First-principles data

HSE predicts that orthorhombic Cs2 Mn1 S4 Si1 [No. 70] has a calculated direct band gap of 3.80 eV.